| crystal | space group | system | method | work function [eV] |
|---|---|---|---|---|
| rock-salt ScS | Fm-3m | (001) surface, 12.9 Å film | r²SCAN | 2.7 |